Compound; Symmetry; Case; Functional; γ_surf [J m-2]
Sc2SbSe; No. 59; (001) surface, 20.7 Å slab; DFT (PBEsol); 1.07